Computed values

HSE06 predicts that the vacancy-C pair (V_Si–C_Si) in Si (charge -1, spin 1/2, about Cs symmetry, nucleus: Si with 4 Si at 2.34 to 2.38 Å, 5.91 Å from the atom with the most spin, mean of 2 alike) has a net spin on the atom (in its Voronoi cell) of 0.025 electrons, a net s spin on the atom (in its PAW sphere) of 0.002 electrons and a net p spin on the atom (in its PAW sphere) of 0.010 electrons.
PBEsol on HSE06 geometries gives a Zr-for-Hf substitution (Zr_Hf) in monoclinic HfO₂ [P2₁/c, No. 14] (charge -1, spin 1/2, about C1 symmetry, nucleus: Hf with 7 O at 2.04 to 2.26 Å, 3.41 Å from the atom with the most spin) a net spin on the atom (in its Voronoi cell) of 0.007 electrons.
PBEsol on HSE06 geometries gives an Al-for-Si substitution (Al_Si) in 4H-SiC [P6₃mc, No. 186] (4H polytype, charge 0, spin 1/2, on the hexagonal site of Si, about C1 symmetry, nucleus: C with 4 Si at 1.89 to 1.90 Å, 6.07 Å from the atom with the most spin) (remark: the cell is far too small for this state; sensitive to the k-mesh) a net spin on the atom (in its Voronoi cell) of 0.034 electrons.
HSE06 predicts that an Ir-for-Si substitution (Ir_Si) in alpha-quartz SiO₂ (charge 0, spin 3/2, about C1 symmetry, nucleus: Si with 4 O at 1.61 to 1.62 Å, 3.18 Å from the atom with the most spin) has a net spin on the atom (in its Voronoi cell) of 0.008 electrons, a net s spin on the atom (in its PAW sphere) of 0.001 electrons, a net p spin on the atom (in its PAW sphere) of 0.002 electrons and a net d spin on the atom (in its PAW sphere) of 0.004 electrons.
PBEsol on HSE06 geometries gives the H-Al pair (Hᵢ–Al_Si) in sinoite (Si₂N₂O) (charge +1, spin 1/2, about C1 symmetry, nucleus: Al with 1 O at 1.68 Å and 3 N at 1.78 to 1.93 Å, part of the defect, 1.88 Å from the atom with the most spin) a net spin on the atom (in its Voronoi cell) of -0.002 electrons.
HSE06 gives the vacancy-C pair (V_Si–C_Si) in zinc-blende Si₀.₅Ge₀.₅ (an ordered alloy, charge -1, spin 1/2, about Cs symmetry, nucleus: Si with 4 Ge at 2.40 to 2.41 Å, 2.41 Å from the atom with the most spin, mean of 2 alike) (remark: the ground state is unsure; may be spin-contaminated) a net spin on the atom (in its Voronoi cell) of 0.052 electrons, a net s spin on the atom (in its PAW sphere) of 0.003 electrons, a net p spin on the atom (in its PAW sphere) of 0.016 electrons and a net d spin on the atom (in its PAW sphere) of 0.002 electrons.
DD-PBE0 on HSE06 geometries predicts that a Sn-for-Si substitution (Sn_Si) in β-Si₃N₄ [P6₃/m, No. 176] (charge -1, spin 1/2, about Cs symmetry, nucleus: Si with 4 N at 1.71 to 1.73 Å, 5.88 Å from the atom with the most spin, mean of 2 alike) (remark: this charge is never the stable one) has a net spin on the atom (in its Voronoi cell) of 0.002 electrons.
DD-PBE0 on HSE06 geometries gives La on Al's site in alpha-Al2O3 [R-3c] (charge +2, spin 1, about C1 symmetry, nucleus: Al with 6 O at 1.84 to 1.98 Å, 1.88 Å from the atom with the most spin) a net spin on the atom (in its Voronoi cell) of -0.005 electrons.
PBEsol on HSE06 geometries predicts that an Al antisite on the N site (Al_N) in AlN (charge +1, spin 3/2, about C3v symmetry, nucleus: Al with 4 N at 1.87 to 1.90 Å, 4.91 Å from the atom with the most spin, mean of 6 alike) has a net spin on the atom (in its Voronoi cell) of 0.008 electrons.
DD-PBE0 on HSE06 geometries gives a Ga-site vacancy (V_Ga) in GaP (charge 0, spin 3/2, about Td symmetry, nucleus: Ga with 4 P at 2.36 Å, 5.95 Å from the atom with the most spin, mean of 12 alike) a net spin on the atom (in its Voronoi cell) of 0.000 electrons.
PBEsol on HSE06 geometries predicts that the vacancy-vacancy pair (V_O–V_O) in HfSiO₄ [I4₁/amd, No. 141] (charge -3, spin 1/2, about C1 symmetry, nucleus: Hf with 6 O at 2.19 to 2.68 Å and 1 Hf at 3.06 Å, with the most spin) has a net spin on the atom (in its Voronoi cell) of 0.400 electrons.
PBEsol on HSE06 geometries predicts that the vacancy-N pair (V_As–N_As) in GaAs (charge 0, spin 1/2, about C1 symmetry, nucleus: Ga with 1 N at 2.07 Å and 2 As at 2.56 Å, with the most spin) (remark: this charge is never the stable one) has a net spin on the atom (in its Voronoi cell) of 0.337 electrons.